First-principles data

crystal; space group; system; method; remark; formation energy [eV atom⁻¹]; experimental value
ordered Mg0.25Cd0.25Zn0.5O; R3m; -; PBE+D3(BJ); doubtful: it includes the strain energy of another functional's geometry; -1.6; -
ordered In0.4Ga0.6P0.8As0.2; Imm2; -; DFT-PBE; -; -0.3; -
S8 Sn1 W3; P-6m2; -; PBE+D3(BJ); -; -0.7; -
zirconium(IV) oxide; P4_2/nmc; -; DFT-r2SCAN; doubtful: it includes the strain energy of another functional's geometry; -3.8; ZrO2 (phase not stated): formation enthalpy = -1086 kJ/mol (298 K, nonstoichiometric compound)
Al3 B5 Sb8; Pm; -; DFT (LDA); -; 0.5; -
O6 Sn1 Sr1 Zr2; P4/mmm; -; DFT-r2SCAN; -; -3.0; -
H2 Sn1 V2 Zr1; Pmm2; -; DFT-PBE; -; -0.1; -
O6 Pb2 Sn1 Ti1; Pmm2; -; DFT-r2SCAN; doubtful: it includes the strain energy of another functional's geometry; -2.1; -
δ-molybdenum mononitride; P6_3mc; initial space group P63mc; DFT (LDA); doubtful: it includes the strain energy of another functional's geometry; -0.9; MoN (phase not stated): formation enthalpy = -17 kcal/mol
Co2 Nb3 Ni1 Si3; P3m1; -; DFT-PBE; -; -0.3; -
As2 Fe2 K2 O9; P-1; -; PBE+U; -; -1.9; -
Ba1 O6 Pb1 Ti2; Pmm2; -; DFT-r2SCAN; doubtful: it includes the strain energy of another functional's geometry; -3.0; -
Th2SbPTe2; P-4m2; -; DFT-PBEsol; -; -1.1; -
hafnium(III) nitride; P6_3/mmc; initial space group P63/mmc; r2SCAN+rVV10; doubtful: it includes the strain energy of another functional's geometry; -2.0; HfN (cubic, Fm-3m): formation enthalpy = -88.24 kcal/mol
Al1 P3 Sc2; P-6m2; -; MACE-MPA-0 (machine-learned potential); -; -1.0; -
wurtzite Si0.5Ge0.5; P6_3mc; -; r2SCAN+SOC; doubtful: it includes the strain energy of another functional's geometry; 0.0; -
NiFe2; Fm-3m; -; DFT-r2SCAN; -; 0.4; -
Lu1 Ni4 Si4 Y1; C2/m; -; DFT-PBEsol; -; -0.9; -
Nb1 O8 Sc1 Si2; I-4m2; -; DFT-PBEsol; doubtful: it includes the strain energy of another functional's geometry; -2.9; -
Cr1 Fe1 Ge1; P6_3/mmc; -; PET-OMat-S (machine-learned potential); -; 0.1; -
As2 Ni1 V1; Pmn2_1; -; DFT-PBEsol; -; -0.4; -
ordered Sn0.5Ge0.5; P6_3/mmc; -; rev-vdW-DF2; doubtful: it includes the strain energy of another functional's geometry; 0.2; -
Al1 In1 O3; R3c; -; DFT-PBE; -; -2.2; -
K1 O6 Sc1 Zr2; Pmm2; -; SCAN; -; -3.4; -